Calculated properties

* Sr2Pt4AgGe3 in P-4m2: r2SCAN R at λ = 450 nm 44 %, R at λ = 550 nm 53 %, R at λ = 633 nm 57 %, R at λ = 650 nm 59 %
* Mg2Pt5Ge in Pbam: r2SCAN n(Pt 5d) per atom summed over filled states 9.2, occupied Pt 5d band centre relative to EF -3.54 eV, n(Ge 4s) per atom summed over filled states 1.4, occupied Ge 4s band centre relative to EF -10.01 eV, n(Ge 4p) per atom summed over filled states 3.0, occupied Ge 4p band centre relative to EF -4.90 eV
* C8H12N2NiO4S in Pmc21: r2SCAN+rVV10 Pugh's ductility index (B/G) 2.99, longitudinal sound velocity 5.52 km/s, S-wave velocity VS 2.65 km/s, mean sound speed 2.98 km/s, Debye temperature (ΘD) 432 K, lower limit of lattice thermal conductivity 1.4 W/m·K
* Ba2UNpO6 in C2/m: r2SCAN+U magnitude of the U spin magnetic moment with spin-orbit coupling 1.56 Bohr magnetons, magnitude of the Np spin magnetic moment with spin-orbit coupling 2.48 Bohr magnetons
* Tl2SrNpSe4 in P2/m: r2SCAN+rVV10 calculated Eg^dir 0.84 eV, calculated band-gap energy (incl. SOC) 0.36 eV
* La3Rh9B2As in P-3m1: r2SCAN mean atoms-in-molecules (AIM) basin volume for La 19.2 Å^3, mean atoms-in-molecules (AIM) basin volume for Rh 18.3 Å^3, mean atoms-in-molecules (AIM) basin volume for B 6.7 Å^3, mean atoms-in-molecules (AIM) basin volume for As 14.5 Å^3
* K2InCl5·H2O in Pnma: r2SCAN formation energy per atom -1.65 eV atom⁻¹
* SrBi3Ru4O14 in C2, 99Ru Mössbauer spectrum: r2SCAN average isomer shift relative to Ru metal -0.25 mm/s
* SrCaNi8Sn4 in I422: r2SCAN n(Ni 3d) per atom summed over filled states 9.0, occupied Ni 3d band centre relative to EF -1.68 eV, n(Sn 5s) per atom summed over filled states 1.5, occupied Sn 5s band centre relative to EF -8.18 eV, n(Sn 5p) per atom summed over filled states 3.3, occupied Sn 5p band centre relative to EF -3.47 eV
* GeSb4Te6S in P-3m1: r2SCAN+rVV10 me* (∥ ab) 0.17 m0, electron effective mass along the c axis 0.49 m0
* AgCuAlF6 in C2/c: r2SCAN+U zz component of the Al electric-field-gradient tensor in its principal axis system -0.55 ×10²¹ V/m², EFG asymmetry (Al) 0.56, magnitude of the Al quadrupole coupling constant 1.96 MHz, highest pure quadrupole resonance frequency of aluminum 0.559 MHz
* CrPa2O7 in R-3m: r2SCAN magnitude of the Cr spin magnetic moment with spin-orbit coupling 2.09 Bohr magnetons, net spin magnetisation including spin-orbit coupling 2.00 μB per formula unit
* V3Mo6Cr2 in C2/m: r2SCAN slope of ln(magnetic moment) vs. ln(volume) 4.23, inverse volume compressibility 201 GPa
* Y2GaSn in Amm2: r2SCAN G 48.8 GPa, elastic modulus (E) 119 GPa, Poisson's ratio 0.22, mass density 5.91 g/cm^3, inverse volume compressibility 72.2 GPa, universal anisotropy index A^U 0.44
* Pt2B in Pnnm: r2SCAN DOS at the Fermi level (SOC included) 0.23 per eV per atom, cohesive energy Ec including the spin-orbit interaction 5.74 eV atom⁻¹
* CuCo3S8 in R-3: r2SCAN ⟨q_Bader⟩(Cu) 0.66 e, ⟨q_Bader⟩(Co) 0.75 e, ⟨q_Bader⟩(S) -0.36 e
* Eu2Zn2P3 in C2/m: r2SCAN L* value 66, CIELAB a* (+ red, − green) -1, CIELAB b* -4, colour coordinate C* (CIELAB) 4
* Ba2CaTe2 in P4/mbm: r2SCAN+rVV10 L* value 50, CIELAB a* (+ red, − green) 12, CIELAB b* -1, colour coordinate C* (CIELAB) 12
* kesterite-type Cu2CoSnSe4: r2SCAN shifted to the HSE06 gap calculated energy difference ΔE (absorption onset minus band gap) 0.09 eV, photon energy hν at the 10 per micron onset of direct absorption 1.53 eV, direct absorption coefficient at 589 nm 44 per μm, ideal solar conversion efficiency of a 0.5 micron thick PV cell without phonon-assisted absorption 29.7 %
* TaNi5Rh2 in Pbam: r2SCAN magnetic moment on the tantalum atom -0.11 Bohr magnetons, magnetic moment on the rhodium atom 0.32 Bohr magnetons
* MgPd3In3 in R-3m: r2SCAN unscreened Drude plasma energy 7.14 eV, minimum unscreened plasma energy over polarizations 7.06 eV, lowest plasmon energy 11.53 eV, quasi-static Q_LSPR (−ε1/ε2) at 633 nm 0.97, solar-weighted absorptance of an optically thick sample 27 %, visible transmittance T_vis at a film thickness of 10 nm 42 %
* RbCdPdF6 in Imma: r2SCAN hole effective mass along the b axis 1.9 m0, effective hole mass along the crystallographic c axis 6.1 m0, hole effective mass along the a axis 13 m0
* WFeGe in F-43m, 57Fe Mössbauer effect: r2SCAN isomer shift (IS) at the Fe site relative to α-Fe -0.26 mm/s, ΔEQ(Fe) 0.00 mm/s
* FeNi5Pt6 in Cmmm: r2SCAN ⟨q_Bader⟩(Fe) 0.94 e, ⟨q_Bader⟩(Ni) 0.40 e, ⟨q_Bader⟩(Pt) -0.49 e